First-principles data

formula  case  theory  remark  bond length Cl-Si [Å]  height above the adsorbate-free surface's top heavy atom [Å]
OH-terminated anatase TiO2(001) (4.7 terminal OH nm⁻²)  Cl atom (bonded to Si) of intact adsorbed SiHCl3, coverage 0.78 per nm²  r²SCAN+rVV10  the real surface's full reconstruction is left out  2.05  1.8